Calculated properties

r²SCAN+rVV10 run on Zr2VTe6 [C2/m], 2D form, 2 layers finished: DOS near E_F (about ±0.2 eV) = 0.388 states/eV per atom, spin polarization near E_F = 55.51 %, largest local spin magnetic moment μ_spin = 1.910 μB
vdW-DF-cx run on Sr2RhGa [R3m], (11-20) surface, 8.6 Å film (remark: doubtful) finished: DOS near E_F (about ±0.2 eV) = 0.526 states/eV per atom
rVV10 run on MgSc2Br6 [C2/m], 2D form, 3 layers finished: DOS near E_F (about ±0.2 eV) = 0.682 states/eV per atom
DFT (PBEsol) run on LaCuAuGe2 [I-4m2], (100) surface, 4.3 Å film finished: DOS near E_F (about ±0.2 eV) = 0.376 states/eV per atom
r2SCAN meta-GGA run on ZrTi4Co (1 1 0) surface [P4/mmm], 6.3 Å film finished: DOS near E_F (about ±0.2 eV) = 1.010 states/eV per atom, spin polarization near E_F = 8.97 %, largest local spin magnetic moment μ_spin = 1.306 μB
DFT-LDA run on V2CuGa (0 1 0) surface [P21/m], 7.8 Å film finished: DOS near E_F (about ±0.2 eV) = 0.798 states/eV per atom
HSE06 hybrid DFT run on TiCoSn [P63/mmc] finished: DOS near E_F (about ±0.2 eV) = 0.601 states/eV per atom
v2-sregTM run on Sr2Ir [Fm-3m] finished: DOS near E_F (about ±0.2 eV) = 0.913 states/eV per atom, mean magnitude of the group velocity on the Fermi surface = 3.448 10⁵ m/s
SG4 run on ScRhCuAl [F-43m] finished: DOS near E_F (about ±0.2 eV) = 0.564 states/eV per atom, mean magnitude of the group velocity on the Fermi surface = 5.292 10⁵ m/s
MVS run on BaSrPdGa (11-20) surface [R3m], 8.9 Å film finished: DOS near E_F (about ±0.2 eV) = 0.894 states/eV per atom
HSE06 hybrid DFT run on SrAuAg2 (11-20) surface [R3m], 7.0 Å film finished: DOS near E_F (about ±0.2 eV) = 0.256 states/eV per atom
DFT-LDA run on Ba4Rh2AuZn [P-6m2], (11-20) surface, 11.3 Å film finished: DOS near E_F (about ±0.2 eV) = 0.626 states/eV per atom
r2SCAN meta-GGA run on Hf2NiZnN [P4/nmm], (100) surface, 8.5 Å film finished: DOS near E_F (about ±0.2 eV) = 0.361 states/eV per atom
HSE06 hybrid DFT run on Ti2Si (1 0 0) surface [I4/mcm], 9.1 Å film finished: DOS near E_F (about ±0.2 eV) = 0.486 states/eV per atom
SG4 run on Ti2Ag [I4/mmm] finished: DOS near E_F (about ±0.2 eV) = 0.701 states/eV per atom, mean magnitude of the group velocity on the Fermi surface = 3.315 10⁵ m/s
HSE12 run on Sc3Rh4Cu [R-3m] finished: DOS near E_F (about ±0.2 eV) = 0.279 states/eV per atom
r2SCAN meta-GGA run on Zr6CN2 (10-10) surface [P-31m], 19.6 Å film finished: DOS near E_F (about ±0.2 eV) = 0.887 states/eV per atom
rev-vdW-DF2 run on Au4Cu4Ge [I4/mmm] finished: DOS near E_F (about ±0.2 eV) = 0.313 states/eV per atom
r²SCAN+rVV10 run on Nb8Ni (1 0 0) surface [I4/mmm], 9.6 Å film finished: DOS near E_F (about ±0.2 eV) = 1.121 states/eV per atom
HSE12 run on Mg3Sc3Pd2Au [P-62m] finished: DOS near E_F (about ±0.2 eV) = 0.610 states/eV per atom
HSE06 hybrid DFT run on EuCuGa3 (1 0 0) surface [I4mm], 8.4 Å film (remark: not the ground state; doubtful) finished: DOS near E_F (about ±0.2 eV) = 0.448 states/eV per atom, spin polarization near E_F = 21.48 %
DFT-LDA run on Y5SiSe5 [C2/m], (100) surface, 12.1 Å film finished: DOS near E_F (about ±0.2 eV) = 0.295 states/eV per atom
DFT (PBEsol) run on La3IrPd2Sn3 [P-62m], (10-10) surface, 19.6 Å film finished: DOS near E_F (about ±0.2 eV) = 0.490 states/eV per atom
rVV10 run on VPtS4 [C2/m], 2D form, 2 layers finished: DOS near E_F (about ±0.2 eV) = 0.282 states/eV per atom, spin polarization near E_F = 72.91 %, largest local spin magnetic moment μ_spin = 1.000 μB